DFT results

Cs2AgTaSe4 (space group C2); r²SCAN; mean atomic volume: 36.1 A^3/atom